DFT results

LiNbO3-type MgTiO3 (space group R3c, rhombohedral), +2.25% uniaxial deformation along [1-100], cell otherwise fixed | r2SCAN+rVV10 (remark: doubtful) | effective mass of electrons 1.97 m_0
CsPo (space group Pbam, orthorhombic) | r2SCAN | effective mass of electrons 0.75 m_0